First-principles data

| Crystal | Symmetry | Case | Method | Remark | Result |
|---|---|---|---|---|---|
| In/P co-substituted anatase TiO2 with 1 In and 1 P on the Ti sublattice per 8 f.u. | - | lowest arrangement found, stress-free, space group Cm | r2SCAN+rVV10 | not checked against measurements | avg. bond distance for Ti 1.933 angstrom; CN_eff(Ti) 5.7; avg. bond distance for In 2.139 angstrom; CN_eff(In) 5.5; avg. bond distance for P 1.638 angstrom; CN_eff(P) 4.7 |
| CH3C(CH2)OH/Ir(111) | - | - | rev-vdW-DF2 | - | adsorption zero-point energy difference, adsorbed minus free state 0.03 eV; adsorbate net charge from Bader charge analysis -0.11 e; work function change upon adsorption at one adsorbate per 1.03 nm² -0.79 eV; largest harmonic frequency of the adsorbed species 3431 cm-1 |
| HF + GeH(OH)2(SiH3) reaction yielding H2 + GeF(OH)2(SiH3) in water | - | undissociated molecules at 1 mol/L in pure water, no explicit solvent | ωB97M-V/SMD//B3LYP-D4 | checked against only a few measurements; the continuum hydrates HF too weakly | ΔG at 25 °C -56.1 kJ mol⁻¹; Eel(products) − Eel(reactants) -53.0 kJ mol⁻¹ |
| surface reaction SiBrCH3(ads) → SiCH3(ads) + Br(ads) on C49-TiSi2(021) with Si termination (lattice parameters a < c < b) | - | - | harmonic transition-state theory on optB88-vdW//rev-vdW-DF2 | the same calculation in rev-vdW-DF2 missed its lab check on barriers; the saddle is mainly another motion than the bond's breaking | log10 kf(200 °C) in s⁻¹ 9.1; log10 kf(300 °C) in s⁻¹ 9.6; log10 kf(400 °C) in s⁻¹ 10.0; log10 of the site-normalized backward rate constant in s⁻¹ at unit coverages, 300 °C 4.3 |
| IrSi | Pnma | random distribution of silicon vacancies, 3.0 per 100 lattice sites, or 6% of the Si sites | PBEsol | a cell changed shape, which a film might not allow | g(EF), electronic density of states per atom at the Fermi level 0.24 states/(eV atom) |
| bare anatase TiO2(101) | - | ordered monolayer of the thiol C4H10S (R-SH → RS* + H*, R = butyl, H* on a surface anion) | rev-vdW-DF2 | not checked against measurements; a small difference, which magnifies errors; at one density or more, protons moved, so the layer isn't quite the equation's product | grafting energy per additional molecule between grafting densities of 2.58 and 3.45 nm⁻² (negative = favourable) -0.7 eV; grafting energy per additional molecule between grafting densities of 3.45 and 5.17 nm⁻² (negative = favourable) -1.0 eV |
| CH3OH* on Ru(0001) with C5H5 preadsorbed at 1.9 nm⁻² | - | 1.59 nm² cell | rev-vdW-DF2 | - | minimum adsorbate–surface O–Ru distance 2.30 angstrom; d_C–H of the adsorbed species 1.10 angstrom; d_C–O of the adsorbed species 1.44 angstrom; d_O–H of the adsorbed species 0.98 angstrom |
| dissociation of adsorbed SiBrN(CH3)2 to adsorbed N(CH3)2 and SiBr on Si-terminated TiSi(210) (lattice constants b < c < a) | - | - | r2SCAN+rVV10//rev-vdW-DF2 | the same calculation in rev-vdW-DF2 missed its lab check | Ea from the adsorbed reactant 1.09 eV |
| gaseous BF2(OH)⁺ | - | doublet, cation of: difluoro(hydroxy)borane | ωB97X-D3(BJ) | - | B–F distance (center to ligand) 1.277 angstrom; B–O separation 1.526 angstrom; F-B-F bond angle 135 deg; ∠F–B–O 112 deg |
| gas-phase reaction RuH2(PF3)4 → Ru(PF3)4 + H2 | - | - | ωB97M-V//PBE0-D3(BJ) | not checked against measurements | enthalpy change for the reaction at 298 K 164.4 kJ mol⁻¹ |
| B4C | Cm | Ni interstitial defect, with the pure elements as reservoirs | HSE06 | a lower state may be missing; a hybrid suits this metal reservoir poorly; not checked against measurements | midgap formation energy 2.48 eV; preferred defect charge q with the electron chemical potential at mid-gap 0.00 e; ΔEf(q = +2) with the Fermi energy at the VBM 1.16 eV; ΔEf(q = +1) with the Fermi energy at the VBM 1.27 eV; ΔEf(q = 0) with the Fermi energy at the VBM 2.48 eV; ΔEf(q = -2) with the Fermi energy at the VBM 9.84 eV |
| RP-phase Ca2TiO4 | - | stress-free, space group Pbca, the ideal Ruddlesden-Popper cell's axes a ≤ b, single domain at 0 K and fixed strain | PBEsol | the same calculation in r2SCAN+rVV10 missed its lab check | static dielectric constant along a 86.3; εb(0) 86.3; εc(0) 18.6 |
| the aqueous cleavage of the Si-O bond of SiF3-OH by water | - | 3 further explicit waters, in pure water, associative path | PBE0-D3(BJ)/SMD//B3LYP-D4 | this method missed its lab check; the change with temperature is unreliable | base-10 logarithm of the per-bond Eyring rate (s⁻¹) in neat water at 80 °C 8.2; base-10 logarithm of the per-bond Eyring rate (s⁻¹) in neat water at 160 °C 7.6 |
| amorphous phase of In-Ga-Zn-O with 5:1:3 cation stoichiometry | - | O atom (bonded to 2 In and 1 Zn; 3.80 Å from the defect) at an O vacancy holding two H (charge 0; as two H on metals; the missing O was bonded to 3 In and 1 Zn; nearest metals In at 1.9 Å, In at 2.5 Å, In at 2.5 Å, Zn at 2.6 Å and In at 3.6 Å) | LAK on r2SCAN geometries | such values missed their lab check; a learned potential made the glass | ¹⁷O NMR quadrupolar coupling parameter C_Q 4.76 MHz |
| a free-standing (-101) film of 10 cation layers cut from monoclinic (P21/c) Hf0.5Zr0.5O2 | - | Hf and Zr in alternate planes, bare | LDA on r2SCAN+rVV10 geometries | not checked against measurements | surface energy (mean of both faces) 1.63 J/m^2; excess energy over the monoclinic bulk crystal (space group P21/c) 356.0 meV per cation; absolute electrostatic potential energy difference between the vacuum regions on either side of the slab 0.00 eV |
| O-site N dopant in a-InGaZnO4 (3 K/ps quench) | - | Fermi level at the conduction band minimum, against ½N2 and ½O2 | HSE06 | a learned potential made the glass; not checked against measurements, and a related check on crystals missed; a single hole may be bound too weakly | std. dev. of formation energy over sites, q = 0 0.20 eV |
| alpha-Ti | P63/mmc | Ga on Ti's site next to a vacancy of Ti, in the lowest form on its migration path | r2SCAN | - | site-projected magnetic moment at the solute, μ_solute 0.0 Bohr magnetons; change in total magnetic moment due to the defect 0.9 Bohr magnetons |
| aqueous conversion of [HfF4(H2O)2] (octahedral, singlet) to [HfF4(H2O)4] (dodecahedral, singlet) | - | balanced by liquid water | LC-ωPBE-D3(BJ)/SMD//B3LYP-D4 with no outer waters | not checked against measurements | ΔG⦵ at 25 °C 41.8 kJ mol⁻¹ |
| CH3N(CH)CH3* fragmentation step giving N(CH3)2* + CH* on a NiAl(110) slab with an Al/Ni mixed termination | - | - | harmonic transition-state theory on optB88-vdW//rev-vdW-DF2 | the same calculation in rev-vdW-DF2 missed its lab check on barriers | log10 kf(200 °C) in s⁻¹ 5.0; log10 kf(300 °C) in s⁻¹ 6.6; log10 kf(400 °C) in s⁻¹ 7.7; log10 of the site-normalized backward rate constant in s⁻¹ at unit coverages, 300 °C 4.7 |
| amorphous LaAlO3 | - | reaction La-O + H2O → La-OH + H-O of one molecule with one La-O bond, lowest found in a search over such bonds | r2SCAN on r2SCAN+rVV10 geometries | barely checked against measurements; a learned potential made the glass; probably about 0.2 eV too low, to judge by coupled cluster on molecules; the search is unsure in glasses with a metal; the molecule may have easier ways to react; the attacked bond doesn't fully break | E(TS) − E(free molecule) − E(empty glass) -0.64 eV |
| gas-phase dissociative ionization e⁻ + NbCl4(NHMe) → NbCl3(NHMe)⁺ + Cl + 2 e⁻ | - | - | PBE0-D3(BJ)//ωB97X-D3(BJ) | not checked against measurements | thermochemical threshold Eth(0 K) 10.19 eV |
| alpha-quartz SiO2 | P3221 | interstitial C, charge -2, C1 symmetry | RPBE at r2SCAN's lattice | - | carbon–oxygen bond distance in the defect center 1.458 angstrom |
| the gas-phase dissociative ionization e⁻ + CF3C≡CF → CF3CC + F⁺ + 2 e⁻ | - | parent molecule: tetrafluoropropyne | PBE0-D3(BJ)//ωB97X-D3(BJ) | - | thermochemical threshold Eth(0 K) 23.16 eV |
| amorphous HfO2 with 6.7 OH/nm² | - | reaction O-H* + Ru(cymene)(chd) → O-Ru(chd)(cymene·H)* (Ru(cymene)(chd) = (1,3-cyclohexadiene)(p-cymene)ruthenium), 1.19 nm² cell, gas at 10 Pa | transition-state theory on ωB97M-V//r2SCAN+rVV10 | r2SCAN+rVV10 missed its lab check on sticking probabilities; a lower path may exist; one patch of a glass that a learned potential made; the product can fall back, so it assumes a further step that takes 1 s; with estimated vibrations | common logarithm of the net per-site reaction rate in s⁻¹ at 150 °C, competition from other reactions ignored -19.2; common logarithm of the net per-site reaction rate in s⁻¹ at 250 °C, competition from other reactions ignored -16.1; common logarithm of the net per-site reaction rate in s⁻¹ at 350 °C, competition from other reactions ignored -15.8; common logarithm of the net per-site reaction rate in s⁻¹ at 450 °C, competition from other reactions ignored -15.9 |
| W(110) with 0.9 O per nm² on its terrace | - | etch step *W + *O → WO(g) (the W is an adatom, and takes O from the terrace), 1.13 nm² cell | r2SCAN+rVV10 | - | r(W-O) at the TS, bond formed 2.00 angstrom; r‡(W-O), shorter of two cleaved bonds 2.13 angstrom; W-O distance at the transition state, a bond that the reaction breaks, longer of two 4.01 angstrom; lower-bound estimate of the imaginary harmonic frequency at the transition state 75 cm-1 |
| TiN (100), bare | - | reaction [CH3S]* + Ru(EtCp)2 → EtCp* + [CH3S]Ru(EtCp) (Ru(EtCp)2 = bis(ethylcyclopentadienyl)ruthenium) at a full inhibitor layer of methanethiol (bound by MeSH → CH3S* + ½ H2; 6.2 per nm²), 1.78 nm² cell, gas at 10 Pa | transition-state theory on rev-vdW-DF2//r2SCAN+rVV10 | not checked against measurements; from a constrained structure, not a true saddle; its electronic state is in doubt; the final products' energy is unknown; with estimated vibrations | common logarithm of the net per-site reaction rate in s⁻¹ at 150 °C, competition from other reactions ignored -66.2; common logarithm of the net per-site reaction rate in s⁻¹ at 250 °C, competition from other reactions ignored -53.8; common logarithm of the net per-site reaction rate in s⁻¹ at 350 °C, competition from other reactions ignored -45.3 |
| amorphous phase of In-Ga-Zn-O with 1:3:2 cation stoichiometry | - | Zn atom (bonded to 4 O; 3.52 Å from the defect) at an O vacancy holding two H (charge 0; as two H on metals; the missing O was bonded to 2 In and 1 Ga; nearest metals In at 1.8 Å, Ga at 1.8 Å, In at 2.3 Å, Ga at 3.1 Å and Ga at 3.2 Å) | LAK on r2SCAN geometries | such values missed their lab check; a learned potential made the glass | ⁶⁷Zn C_Q 15.9 MHz |
| zinc-blende SiGe | F-43m | Ni substituting for Si, an ordered alloy, net spin 1 μB at charge -1 and 2 μB at charge -2 | HISS | the spin is unsure; such values missed their lab check | Franck–Condon shift dFC in charge state -1, from the geometry of charge state -2 0.10 eV; Huang–Rhys factor on the q = -1 potential energy surface, starting from the q = -2 structure 7.2; effective phonon energy ħΩ in charge state -1, along the -1/-2 configuration coordinate 14 meV; Franck–Condon shift dFC in charge state -2, from the geometry of charge state -1 0.13 eV; Huang–Rhys factor on the q = -2 potential energy surface, starting from the q = -1 structure 9.5; effective phonon energy ħΩ in charge state -2, along the -1/-2 configuration coordinate 14 meV |
| β-Si3N4(0001) terminated with 6.0 NH2 and 6.0 NH groups per nm² | - | reaction N-SiHCl2* + NH3 → N-SiHCl(NH2)* + HCl (co-reactant's ligand exchange; following N-H* + SiHCl3 → N-SiHCl2* + HCl; the grafted Si is bonded to one NH of the surface), 1.50 nm² cell | transition-state theory on HSE06-D3(BJ)//r2SCAN+rVV10 | r2SCAN+rVV10 missed its lab check on barriers; the products lie above the transition state | log10 of the rate in s⁻¹ per unoccupied site for gas-phase reactant at 1 Torr crossing the barrier at 100 °C 1.9; log10 of the rate in s⁻¹ per unoccupied site for gas-phase reactant at 1 Torr crossing the barrier at 200 °C 1.9; log10 of the rate in s⁻¹ per unoccupied site for gas-phase reactant at 1 Torr crossing the barrier at 300 °C 2.0; log10 of the rate in s⁻¹ per unoccupied site for gas-phase reactant at 1 Torr crossing the barrier at 400 °C 2.0; lg(k/s⁻¹), adsorbed state → TS, at 100 °C 9.6; lg(k/s⁻¹), adsorbed state → TS, at 200 °C 10.6 |
| gas-phase ligand-exchange reaction Al(CH3)2Cl + Al(C2H5)3 → Al(C2H5)(CH3)2 + Al(C2H5)2Cl | - | - | ωB97M-V//ωB97X-D3(BJ) | not checked against measurements | molar reaction enthalpy ΔrH at T = 298 K -1.3 kJ mol⁻¹; molar Gibbs energy change on reaction at 100 °C and a pressure of 1 bar -3.9 kJ mol⁻¹; molar Gibbs energy change on reaction at 200 °C and a pressure of 1 bar -4.7 kJ mol⁻¹; molar Gibbs energy change on reaction at 300 °C and a pressure of 1 bar -5.5 kJ mol⁻¹; molar Gibbs energy change on reaction at 400 °C and a pressure of 1 bar -6.4 kJ mol⁻¹ |
| Al(CH3)3Cl(a) → Al(CH3)2Cl(a) + CH3(a) at the Al-terminated RuAl(100) surface | - | - | harmonic transition-state theory on r2SCAN+rVV10//rev-vdW-DF2 | the same calculation in rev-vdW-DF2 missed its lab check on barriers; only an estimate, as no saddle converged | log10 of the site-normalized backward rate constant in s⁻¹ at unit coverages, 300 °C 7.3 |
| wurtzite GaN with Sc on 25% of the cation sites | - | (0001) film at +2% biaxial strain, one quasi-random Ga36Sc12N48 cell | LDA | the same calculation in r2SCAN+rVV10 missed its lab check | ε∞ perpendicular to c 6.17; high-frequency dielectric constant parallel to the c axis 6.31 |